Compound	Symmetry	System	Theory	Remark	Result
CuAu-I GaAlAs2	-	Si_Al defect, atomically ordered alloy, growth limit most favourable to defect formation, silicon and aluminum chemical potentials of 0 and -1 eV, respectively, measured from the elements	r2SCAN with HSE06 band edges	not checked against measurements	defect formation energy of the +1 charge state for E_F at the valence band edge -0.59 eV; defect formation energy of the -1 charge state for E_F at the valence band edge 3.39 eV; defect formation energy with E_F halfway between the VBM and CBM 0.33 eV
ζ-diniobium pentoxide	-	Cu_i defect, each chemical potential set to the energy per atom of the pure element	HSE06 hybrid DFT	a lower state may be missing; an unsure finite-size correction; not checked against measurements	defect formation energy of the +5 charge state for E_F at the valence band edge -6.16 eV
zinc-blende GeSi	F-43m	Be on Ge's site, in the growth that favours it most, with chemical potentials relative to the elements of 0 eV for Be and 0 eV for Ge	r2SCAN with HSE06 band edges	not checked against measurements	defect formation energy of the -2 charge state for E_F at the valence band edge 2.50 eV; defect formation energy with E_F halfway between the VBM and CBM 1.40 eV
B-ditantalum pentoxide	No. 15	Pd_i defect, growth conditions chosen to minimise the dopant's formation energy, Pd chemical potential 0 eV referenced to the element	r2SCAN with HSE06 band edges	a lower state may be missing; an unsure finite-size correction; not checked against measurements	defect formation energy of the +4 charge state for E_F at the valence band edge -6.78 eV
4H-carborundum	-	Cu_Si defect, 2b site, 4 C neighbours, mean distance 1.89 Å, μ_i = μ_i(elemental phase)	HSE06 hybrid DFT	not checked against measurements	defect formation energy of the -3 charge state for E_F at the valence band edge 11.63 eV
gamma-indium(II) selenide	No. 160	F_Se defect, 3a site, 3-fold coordinated by In, average neighbour distance 2.65 Å, at the chemical potentials giving the lowest formation energy, μ_F = -3.79 eV and μ_Se = -1.31 eV referenced to the elements	r2SCAN+rVV10 with HSE06 band edges	not checked against measurements	defect formation energy of the +1 charge state for E_F at the valence band edge 0.53 eV; defect formation energy of the 0 charge state for E_F at the valence band edge 1.43 eV; defect formation energy of the -1 charge state for E_F at the valence band edge 2.22 eV; defect formation energy with E_F halfway between the VBM and CBM 1.10 eV
ferroelectric lithium metatantalate	No. 161	Hf_Ta defect, under the most favourable growth conditions for the dopant, Δμ_Hf = -9.21 eV and Δμ_Ta = -8.51 eV relative to the elemental phases	r2SCAN with HSE06 band edges + a polaron self-interaction correction	not checked against measurements	defect formation energy of the 0 charge state for E_F at the valence band edge 1.98 eV
tetragonal perovskite lead(II) titanate	-	H_O defect, Wyckoff 1b site with 1 Ti neighbours, mean distance 1.76 Å, under the most favourable growth conditions, Δμ_H = -0.71 eV and Δμ_O = -2.69 eV relative to the elemental phases	r2SCAN with HSE06 band edges	not checked against measurements	defect formation energy of the +1 charge state for E_F at the valence band edge 0.23 eV; defect formation energy with E_F halfway between the VBM and CBM 1.76 eV
3R-moly disulfide	-	Ni_Mo defect, under the most favourable growth conditions for the dopant, Δμ_Ni = -0.71 eV and Δμ_Mo = -2.27 eV relative to the elemental phases	r2SCAN+rVV10 with HSE06 band edges	the defect may not keep this charge in a larger cell; not checked against measurements	defect formation energy of the +2 charge state for E_F at the valence band edge 3.49 eV
zircon-type hafnium(IV) silicate	-	P_Si defect, under the most favourable growth conditions for the dopant, Δμ_P = 0 eV and Δμ_Si = -2.22 eV relative to the elemental phases	r2SCAN with HSE06 band edges	not checked against measurements	defect formation energy of the +1 charge state for E_F at the valence band edge -3.88 eV; defect formation energy of the -1 charge state for E_F at the valence band edge 7.39 eV; defect formation energy with E_F halfway between the VBM and CBM -0.26 eV
α-gallium sesquioxide	-	F_i defect, growth conditions chosen to minimise the dopant's formation energy, F chemical potential -2.7 eV referenced to the element	r2SCAN with HSE06 band edges	a lower state may be missing; the guest may have taken a host atom's site; not checked against measurements	defect formation energy of the +2 charge state for E_F at the valence band edge 0.84 eV
sinoite (disilicon dinitride oxide)	-	B_O defect, each chemical potential set to the energy per atom of the pure element	HSE06 hybrid DFT	not checked against measurements	defect formation energy of the -2 charge state for E_F at the valence band edge 17.81 eV
anatase TiO2	I41/amd	interstitial Ru, in the growth that favours it most, with chemical potentials relative to the elements of 0 eV for Ru	r2SCAN with HSE06 band edges	a lower state may be missing; not checked against measurements	defect formation energy of the +3 charge state for E_F at the valence band edge -6.10 eV; defect formation energy of the +2 charge state for E_F at the valence band edge -3.70 eV; defect formation energy of the +1 charge state for E_F at the valence band edge -0.18 eV; defect formation energy of the 0 charge state for E_F at the valence band edge 2.94 eV
alpha-quartz germanium(IV) oxide	No. 152	Cl_O defect, under the most favourable growth conditions for the dopant, Δμ_Cl = -1.37 eV and Δμ_O = -2.64 eV relative to the elemental phases	r2SCAN with HSE06 band edges	not converged with the cell's size; not checked against measurements	defect formation energy of the +1 charge state for E_F at the valence band edge -2.29 eV; defect formation energy of the -1 charge state for E_F at the valence band edge 6.88 eV
GeSi3	No. 115	Ni_Ge defect, atomically ordered alloy, growth limit most favourable to defect formation, nickel and germanium chemical potentials of -1.05 and 0 eV, respectively, measured from the elements	r2SCAN with HSE06 band edges	not checked against measurements	defect formation energy of the 0 charge state for E_F at the valence band edge 2.63 eV; defect formation energy of the -1 charge state for E_F at the valence band edge 3.30 eV; defect formation energy of the -2 charge state for E_F at the valence band edge 4.35 eV; defect formation energy of the -3 charge state for E_F at the valence band edge 6.04 eV; defect formation energy with E_F halfway between the VBM and CBM 2.63 eV
diamond-cubic germanium	-	F_Ge defect, under the most favourable growth conditions for the dopant, Δμ_F = -3.29 eV and Δμ_Ge = 0 eV relative to the elemental phases	r2SCAN with HSE06 band edges	an unsure finite-size correction; not converged with the cell's size; not checked against measurements	defect formation energy of the -1 charge state for E_F at the valence band edge 3.42 eV; defect formation energy of the -2 charge state for E_F at the valence band edge 4.07 eV